| formula | space group | functional | result |
|---|---|---|---|
| Na2Zn2Al7P9 | Imm2 | r²SCAN+rVV10 | mean surface energy of the equilibrium morphology 0.74 J/m2; largest {hkl} Wulff area fraction 54 %; flatness of the Wulff construction 2.24 |
| Ti3WC4 | Pm-3m | r2SCAN | mean surface energy of the equilibrium morphology 1.61 J/m2; largest {hkl} Wulff area fraction 100 %; flatness of the Wulff construction 1; elongation ratio of the Wulff shape 1; E$_f$ of a 5 nm nanoparticle -0.631 eV atom⁻¹ |